Formula  System  Method  Remark  Molecular adsorption energy (negative if bound) [eV]
methylated a-SiO2 slab modeling SiOCH, bearing 2.8 Si-CH3 groups and 1.4 OH groups per nm²  Ge2H6 adsorbed, supercell area of 1.45 nm²  HSE06-D3(BJ)//r2SCAN+rVV10  not checked against measurements; one patch of a glass that a learned potential made; the slab may have a lower form  -0.60
OH-terminated amorphous Al2O3 (7.2 OH nm⁻²)  tetrakis(ethylmethylamido)hafnium adsorbed, supercell area of 2.22 nm²  optB88-vdW//r2SCAN+rVV10  not checked against measurements; includes a surface proton's move; one patch of a glass that a learned potential made; the slab has a lower form  -1.77
bare copper(111)  ethanethiol adsorbed, supercell area of 0.88 nm²  optB88-vdW//r2SCAN+rVV10  not checked against measurements  -0.78
bare molybdenum(110)  methanesulfonic acid adsorbed, supercell area of 1.12 nm²  optB88-vdW//r2SCAN+rVV10  not checked against measurements; a lower, reacted state exists  -1.03
amorphous Si3N4 with 4.3 NH2 and 4.3 NH per nm²  (1-ethyl-1,4-cyclohexadiene)(ethylbenzene)ruthenium adsorbed on a full inhibitor layer of butanal (bound by butanal → C4H8O*; 0.9 per nm²), 1.16 nm² cell  r2SCAN+rVV10  not checked against measurements; one patch of a glass that a learned potential made; the slab has a lower form  -1.05
clean TiN(100) surface  tricarbonyl(2,3-dimethylbutadiene)ruthenium adsorbed on a full inhibitor layer of butanal (bound by butanal → C4H7O* + ½ H2; 5.6 per nm²), supercell area of 1.78 nm²  rev-vdW-DF2//r2SCAN+rVV10  not checked against measurements  -0.57
bare ruthenium(0001)  HfCl4 adsorbed on a full inhibitor layer of ethanol (bound by EtOH → C2H5O* + ½ H2; 5.7 per nm²), supercell area of 1.57 nm²  rev-vdW-DF2//r2SCAN+rVV10  not checked against measurements; it binds more strongly between the inhibitors  -0.15
model Ru native oxide: disordered RuO2 overlayer on Ru(0001), 3.8 OH per nm²  tetrakis(dimethylamido)hafnium adsorbed on a full inhibitor layer of (dimethylamino)trimethylsilane (bound by SiMe3(NMe2) + H* → SiC3H9* + C2H7N; 2.5 per nm²), supercell area of 1.57 nm²  r2SCAN+rVV10  not checked against measurements; one patch of a glass that a learned potential made  -0.72
bare tungsten(110)  tricarbonyl(cycloheptatriene)molybdenum adsorbed on a full inhibitor layer of aniline (bound by aniline → C6H6N* + ½ H2; 2.0 per nm²), supercell area of 1.48 nm²  optB88-vdW//r2SCAN+rVV10  not checked against measurements  -0.90
OH-terminated amorphous HfO2 (6.7 OH nm⁻²)  butyltrihydroxysilane adsorbed, supercell area of 1.19 nm²  rev-vdW-DF2//r2SCAN+rVV10  not checked against measurements; one patch of a glass that a learned potential made  -1.64
OH-terminated a-MoO3 (4.1 OH/nm²) as a model for molybdenum native oxide  H2 adsorbed on a full inhibitor layer of (dimethylamino)trimethylsilane (bound by SiMe3(NMe2) + H* → SiC3H9* + C2H7N; 2.7 per nm²), supercell area of 1.46 nm²  optB88-vdW//r2SCAN+rVV10  r2SCAN+rVV10 missed its lab check on layers' densities and losses; one patch of a glass that a learned potential made  -0.03
H/Si(100)-(2×1) at one H per dimer atom  Hf(NO3)4 adsorbed, supercell area of 1.18 nm²  optB88-vdW//r2SCAN+rVV10  not checked against measurements; a lower, reacted state exists  -0.74
OH-terminated amorphous TiO2 (4.1 OH nm⁻²)  HfCl4 adsorbed on a full inhibitor layer of butylphosphonic acid (bound by BuPO3H2 + OH* → PC4H10O3* + H2O; 3.4 per nm²), supercell area of 1.46 nm²  optB88-vdW//r2SCAN+rVV10  not checked against measurements; one patch of a glass that a learned potential made  -1.57